Computed values

PBEsol run on Cr2PAs (P-6m2), at 1.5 GPa finished: mean density of states in a window of roughly ±0.2 eV centred on EF = 0.688 states/eV per atom, spin polarization near EF = 23.88 %, largest atomic spin magnetic moment = 2.012 μ_B
optB88-vdW run on NbSiC2 (P63mc, no. 186), under an applied pressure of 20 GPa finished: mean density of states in a window of roughly ±0.2 eV centred on EF = 0.450 states/eV per atom
SCAN run on MnCrP2 (P-3m1, no. 164) (remark: doubtful) finished: mean density of states in a window of roughly ±0.2 eV centred on EF = 0.595 states/eV per atom, Fermi-surface average of vF = 2.969 10⁵ m/s, spin polarization near EF = -37.58 %, largest atomic spin magnetic moment = 2.367 μ_B
PBEsol run on NiAs-type manganese telluride, uniaxially strained by -1% along [1-100] (remark: doubtful) finished: mean density of states in a window of roughly ±0.2 eV centred on EF = 0.197 states/eV per atom
LAK run on Pt3TiSi4 (Pm, no. 6), under an applied pressure of 6 GPa finished: mean density of states in a window of roughly ±0.2 eV centred on EF = 0.485 states/eV per atom
PBEsol run on Ni3PdSi4 (Pm, no. 6), ε_biax = +0.75% in the (001) plane finished: mean density of states in a window of roughly ±0.2 eV centred on EF = 0.258 states/eV per atom, E(ε) − E(0) = 1.217 meV/atom, avg. in-plane stress (+ = tension) = 2.208 GPa
WC run on ReMoSe4, 2D form finished: mean density of states in a window of roughly ±0.2 eV centred on EF = 0.409 states/eV per atom
PBEsol run on TaC (P-62m) finished: mean density of states in a window of roughly ±0.2 eV centred on EF = 0.638 states/eV per atom